Calculated properties

Compound  Space group  Case  Theory  Remark  Result
reaction Ir(EtCp)(cod)* → Ir(cyclo[C(CHCH3)CHCHCHCH])(cod)* + H* on Ir(211) precovered with 7.7 O per nm²  -  1.82 nm² cell, cod: 1,5-cyclooctadiene  RPBE//rev-vdW-DF2  any barrier to entering the layer is left out  transition-state energy relative to the gas-phase reactant 0.92 eV
MgO  Fm-3m  Pt substituting for Mg, neutral defect with 2 unpaired electrons  HSE06 (partly with r²SCAN force constants) + T-matrix  not checked against measurements; leaves out scattering by the defect's spin or reorientation  first (lowest) phonon-scattering resonance frequency, from phase shifts, whether sharp or broad 3.4 THz
lone F ad-atom on Rh(110)  -  -  PBEsol  the same calculation in r2SCAN+rVV10 missed its lab check on barriers  lowest hopping diffusion barrier 0.159 eV; activation energy for adatom hopping in the second easiest direction 0.212 eV
fivefold-coordinated site on ScF3(100)  -  reaction Sc(THF)* + THF(g) → Sc(THF)2* at a top Sc atom (originally bonded to 5 F), simulation cell with a 1.62 nm² cross-section parallel to the surface  ωB97M-V//r²SCAN+rVV10  not checked against measurements; a state may be metastable; includes a rearrangement of the surface  ΔE of ligand uptake -0.09 eV
alpha-Al2O3  R-3c  Ga on Al's site next to Zn on Al's site, charge 0, spin 1/2, about C1 symmetry, nucleus: Ga with 6 O at 1.89 to 2.09 Å, part of the defect, 4.26 Å from the atom with the most spin  r²SCAN on HSE06 geometries  HSE06, which gave the structure, may spread the hole too far  ⁶⁹Ga quadrupole coupling constant 9.11 MHz; site spin magnetisation (Voronoi-cell integration) -0.001 electrons
amorphous SiO2 with 4.1 OH per nm²  -  band of the rock of CH3 bonded to N (mixed with the rock of CH3 bonded to C; rock of CH2 bonded to C and N; the lower in wavenumber of 2 such; 4 modes per cell) at the reacting site before the step (O)2Hf(NEtMe)2* + H2O → (O)2Hf(NEtMe)(OH)* + HNEtMe (earlier: Hf(NEtMe)4 binds at O-H and loses NEtMe as HNEtMe, then the grafted group loses NEtMe as HNEtMe to another O-H), 1.5 nm² cell  rev-vdW-DF2  not checked against measurements; one small patch, and a learned potential made the glass  surface-normal component of the infrared intensity per cell 11 km/mol
a-InGaO (In:Ga = 2:1)  -  In atom (bonded to 5 O; 3.46 Å from the defect) at interstitial H (charge +1; as a hydroxyl; nearest metals Ga at 2.4 Å, In at 2.6 Å, Ga at 2.9 Å, In at 2.9 Å and In at 3.1 Å)  HSE06 on r²SCAN geometries  such values missed their lab check, which had only other elements; a learned potential made the glass  ¹¹⁵In nuclear quadrupole coupling constant (C_Q) 241 MHz
hydroxylated hexagonal La2O3(0001), with 10.0 OH per nm²  -  O atom (in C6H19N3OTa; bonded to H and Ta, and to 2 La of the surface; donating an H bond to O) of the adsorbed product of the step O-Ta(NMe2)4* + H2O → O-Ta(NMe2)3(OH)* + HNMe2 (earlier: Ta(NMe2)5 binds at O-H and loses NMe2 as HNMe2), coverage 0.83 per nm²  PBEsol ΔSCF on r²SCAN+rVV10 geometries  not checked against measurements; one of several forms of this termination; the surface is metastable, as it has a lower form; the product may have lower forms; a little less sure, as it converged slowly  XPS chemical shift of O 1s vs. O bonded to 2 H in H2O(g) -5.23 eV
a-GaZnO (Ga:Zn = 2:1)  -  O atom (bonded to 3 Ga; 2.96 Å from the defect) at interstitial H (charge +1; as a hydroxyl; nearest metals Ga at 2.4 Å, Ga at 2.4 Å, Ga at 2.6 Å, Ga at 2.9 Å and Ga at 2.9 Å)  r²SCAN  such values missed their lab check; a learned potential made the glass; includes a lasting rearrangement of the glass  ¹⁷O quadrupolar coupling constant C_Q 5.59 MHz; asymmetry parameter η of the electric field gradient tensor 0.10
amorphous In-Ga-Zn-O (In:Ga:Zn = 10:1:1)  -  In atom (neighbours O at 2.11, 2.24, 2.24, 2.33 and 2.38 Å; H at 1.76 Å; nearest metal Zn at 3.13 Å; 1.76 Å from the defect) at interstitial H (charge -1; as H on metal; nearest metals In at 1.8 Å, Zn at 2.7 Å, In at 2.9 Å, In at 3.3 Å and Ga at 3.3 Å)  HSE06 on r²SCAN geometries  such values missed their lab check, which had only other elements; a learned potential made the glass; the structure isn't a minimum in HSE06; usually not the lowest form at this charge  ¹¹⁵In nuclear quadrupole coupling constant (C_Q) -342 MHz; asymmetry parameter η of the electric field gradient tensor 0.59
TiAl  P4/mmm  L1₀ structure, shear on the (111) plane in the [11-2] direction, all other stress components relaxed  r²SCAN  run without spin, though a magnetic state lies lower at the highest stress; past the first instability in r2SCAN  lowest phonon frequency on a small supercell's q-grid at shear strain γ = 14% (zone-center acoustic modes omitted, negative for an unstable mode) -1.11 THz; lowest phonon frequency on a small supercell's q-grid at shear strain γ = 17.5% (zone-center acoustic modes omitted, negative for an unstable mode) -2.82 THz
TiSi2  Cmcm  I migration by the interstitial mechanism, at rest I takes a site of Si and pushes that atom out, in the slowest direction, along [010]  RPBE + harmonic transition-state theory on rescaled r²SCAN geometries and vibrations  not checked against measurements; the lowest interstitial has a host atom off its site, which may take a high barrier to reach; the small cell strains the interstitial, raising its energy; the small cell strains the saddle, raising its energy; a lower path may have been missed; most of the impurity would be trapped at vacancies, so a measured diffusivity would be lower; reaching this path from the most stable site may cost more  log10 of the diffusion coefficient in m²/s at 100 °C -45.2; log10 of the diffusion coefficient in m²/s at 400 °C -27.9; log10 of the diffusion coefficient in m²/s at 800 °C -19.9; activation energy for diffusion from the Arrhenius slope at 400 °C 2.88 eV; log10 D0 (D0 in m²/s, T = 400 °C) -6.3
wurtzite ZnO  P63mc  Ag on Zn's site next to N on O's site, in its lowest form at each charge  r²SCAN  not checked against measurements  (0/−1) defect level above the top of the valence band 0.69 eV; pressure coefficient of the (0/-1) charge transition level with respect to the valence band edge 2 meV/GPa; pressure coefficient of the depth of the (0/-1) charge transition level below the conduction band edge 9 meV/GPa
clean GaP(110)  -  etch step (*P)2(*PCl)GaCl → the surface without it + GaCl(g) (GaCl leaving; once the site has reacted with 1 Cl2), simulation cell with a 1.25 nm² cross-section parallel to the surface  RPBE//r²SCAN+rVV10  not checked against measurements; it's only for a move to another site  ΔEr for forming the adsorbed products, before they desorb 1.26 eV
lone antimony adatom on otherwise adsorbate-free β-Si3N4(0001)  -  -  r²SCAN+rVV10  this method missed its lab check on barriers; the surface is metastable, as it has a lower form  lowest hopping diffusion barrier 1.557 eV
bare monoclinic-phase HfO2 (001) substrate  -  surface Hf atom (bonded to 6 O and H; 1.0 Å below the adsorbate-free surface's top heavy atom) beside reacted Si2H6 (split into H5Si2 (on Hf and O) and H (on Hf)), surface coverage 0.95 nm⁻²  r²SCAN on r²SCAN+rVV10 geometries  the surface is metastable, as it has a lower form; other products may be lower  atoms-in-molecules (AIM) charge on Hf in the ground state 2.58 e; Bader atomic charge q(Hf) in the core-hole final state, hole charge counted 2.69 e